O vacancy near the interface between amorphous HfO2 and monolayer WSe2, HfO2 on top, depth in a-HfO2 = 2.0 Å, relative to interface 1 / TASK (remark: one site in one model; shallow levels aren't counted; the defect moves or rebonds away from this site; includes a wider rearrangement of the stack; a lower structure may be missing) / equilibrium defect charge for any Fermi-level position within the band gap of monolayer WSe2: 2 e